Computed values

We ran r2SCAN-L on ordered Mg₀.₅Cd₀.₂₅Zn₀.₂₅O [R3m] and found that its E_form is -2.1 eV/atom.
When wurtz-stannite Cu₂CdSiS₄ (+1.5% uniaxial strain along [010]) is calculated with WC, the computed minimum direct band gap is 1.250 eV. As measured, unstrained Cu2CdSiS4 (orthorhombic, Pmn21) has a band gap of 2.45 eV.
When Ag₃Al₅ [P4mm] is calculated with PET-OMat-S (machine-learned potential), the bulk modulus B is 83 GPa.
When Mg₂AgInSe₄ [I4̄2m] is calculated with PET-OMat-S (machine-learned potential), the bulk modulus B is 44 GPa.
We ran rev-vdW-DF2 on PtPdTe3Se [Cm] and found that its DOS near EF (about ±0.4 eV) is 0.459 states/eV per atom.
We ran HISS+SOC on CsSiS₃ [P1̄] (remark: doubtful: the cell's symmetry or starting geometry may have kept it from a lower structure) and found that its computed minimum direct band gap is 4.024 eV.
We ran DFT (r2SCAN) on TlRhF₆ [R3̄] and found that its mass density is 6.468 g/cm3, its average nearest-neighbor distance is 1.998 Å, its a-axis length is 5.080 Å, its unit cell dimension c is 14.52 Å and its average distance from the Tl site to its 6 nearest neighbors is 2.192 Å.
When NiAs-type IrSn (+1.5% biaxial strain in the (11-20) plane, other dimensions held) is calculated with optB88-vdW (remark: without LO-TO splitting), the top zone-centre optical mode is 157 cm⁻¹.